Calculated properties

Within RPBE//rev-vdW-DF2, the dissociation of SiBrCl* into SiCl* and Br* on Si-terminated hexagonal MoSi2(10-11) (remark: the surface itself rearranges) is found to have an activation barrier relative to the adsorbed reactant of 0.37 eV.